Computed values

Task: estimate the r2SCAN meta-GGA result for B diffusion along the Σ7 (321)[-111] symmetric tilt grain boundary in bcc Mo (remark: this method missed its lab check).
Answer: solute segregation energy from the preferred site in bulk molybdenum (negative for binding) -2.86 eV